First-principles data

Formula; Case; Method; Remark; Result
bare Ru(0001); "reaction Ru(PhEt)(Et-chd) → Ru(PhEt)* + Et-chd* (Ru(PhEt)(Et-chd) = (1-ethyl-1,4-cyclohexadiene)(ethylbenzene)ruthenium) at a full inhibitor layer of 3-hexyne (bound by hexyne → C6H9* + ½ H2; 3.2 per nm²), 1.57 nm² cell, gas at 10 Pa"; transition-state theory on rev-vdW-DF2//r2SCAN+rVV10; "not checked against measurements; a structure isn't fully relaxed; from a constrained structure, not a true saddle; its electronic state is in doubt; the inhibitors move aside, over an unknown barrier; with estimated vibrations"; "Arrhenius activation energy of the surface reaction starting from the adsorbed state at 250 °C 8.10 eV; log10(k/s⁻¹) from the adsorbed state at 250 °C -63.1; log10 of the reaction probability per surface collision at 250 °C -76.8"
Y dopant on the Al sublattice at the (213̄0)-plane 180° domain wall in wurtzite AlN; wall: IDB*, kink spacing: 2½ cells, step: motion of these kinks, biaxial strain normal to polar axis: -2%, defect charge: 0, wall area per defect: 81 Å²; PBEsol on r2SCAN+rVV10 geometries; not checked against measurements; "migration barrier for the domain-wall step through the defect, easier direction 0.921 eV; barrier to the wall stepping through the defect in the less favourable direction 0.965 eV; overall activation energy for the domain wall to cross the defect, easier direction 1.343 eV; overall energy barrier for the domain wall to pass the defect, harder direction 1.374 eV; domain-wall propagation barrier in the absence of the defect, at equal wall area 1.161 eV"